{"formula": "Sc2Pd", "sg": "Fd-3m, no. 227", "xc": "r2SCAN", "partial DOS of Sc 3d states at E_F per eV and Sc atom": 0.78, "partial DOS of Pd 4d states at E_F per eV and Pd atom": 0.10}
{"formula": "AcCoGeH", "sg": "P4/nmm, no. 129", "xc": "r2SCAN", "partial DOS of Ac 6d states at E_F per eV and Ac atom": 0.51, "partial DOS of Ac 5f states at E_F per eV and Ac atom": 0.088, "partial DOS of Co 3d states at E_F per eV and Co atom": 0.66, "partial DOS of Ge 4s states at E_F per eV and Ge atom": 0.012, "partial DOS of Ge 4p states at E_F per eV and Ge atom": 0.24, "partial DOS of H 1s states at E_F per eV and H atom": 0.017}